Task: estimate the MACE-MPA-0 (machine-learned potential) result for Ru2CoNiSi8 [R3m] (remark: without LO-TO splitting).
Answer: highest optical phonon frequency at Γ 359 cm-1